Crystal & Case & Method & Remark & Minimum bond distance r_min(S–H) [Å] & Longest S–H bond length [Å] & S–Hf bond length to the surface [Å] & Hydrogen-bond distance from the donated H to the O acceptor [Å] & Height z (z = 0 at the top heavy atom of the adsorbate-free surface) [Å] \\
\hline
bare m-HfO2(001) surface & S atom (bonded to 2 H, and to Hf of the surface; donating an H bond to O) of intact adsorbed H2S, adsorption density 0.95 nm⁻² & r2SCAN+rVV10 & the surface is metastable, as it has a lower form; at best metastable, as a reacted form is lower & 1.35 & 1.37 & 2.75 & 1.89 & 1.6 \\